Calculated properties

formula; space group; theory; result
Se2SnTe2Zn2; P2, No. 3; DFT-r2SCAN; "mean distance from Se to its 3 nearest neighbours 2.521 Å; mean distance from Te to its 3 nearest neighbours 2.684 Å"
GaNbO4; I41md; DFT-HSE06; computed smallest direct gap 3.447 eV